Task: estimate the r2SCAN result for YCr2SiC(112) [Cmcm, no. 63] (outermost layer Cr, subsurface Si).
Answer: Δz of surface Cr (positive away from the slab center) -0.09 angstrom

Q: What does r²SCAN+rVV10 give for TeSO5(010) [P-1, no. 2] (outermost layer a half layer of O, subsurface a half layer of O, a half layer of O and O)?
A: The Δz of surface O (positive away from the slab center) is -0.07 angstrom.

Q: What does r2SCAN give for RuGa3(111) [P42/mnm, no. 136] (outermost layer Ga, subsurface 2 Ga)?
A: The E_vac − E_F is 4.6 eV.

Q: What does r2SCAN give for Li4Ba(0001) [P63/mmc, no. 194] (outermost layer Li3Ba3, subsurface Li and, on the other side, outermost layer Li, subsurface 3 Li)?
A: The γ_avg is 0.44 J/m² and the tensile surface stress averaged over both faces and all in-plane directions is 0.1 N/m.